{"compound": "TaP", "space_group": "I41md", "system": "-0.8% uniaxial strain along [110]", "method": "PET-MAD-S 1.6+D3(BJ) (machine-learned potential)", "strain energy [meV atom⁻¹]": 0.986, "uniaxial stress (tension positive) [GPa]": -2.626}
{"compound": "Ti2SiGe", "space_group": "Cmmm", "method": "DFT-LDA", "remark": "doubtful", "average Fermi velocity [10⁵ m/s]": 3.159}